First-principles data

Ir2PdGa3 in P4/mmm, (110) surface, 10.3 Å film by HISS → work function Φ 5.14 eV